Computed values

GFN1-xTB (tight binding) predicts that Cu2AgCl4 (No. 111) (remark: without LO-TO splitting) has a maximum zone-center phonon frequency (no LO-TO splitting) of 262 cm-1.